DFT results

[r2SCAN meta-GGA] TiN [Fm-3m], in compression along [110], other stresses relaxed (remark: not checked against measurements; approximate; only a few wavevectors were tested): Cauchy stress at the first lattice instability (soft-phonon type) = 125.9 GPa, nominal compressive strain at the onset of instability = 19.8 %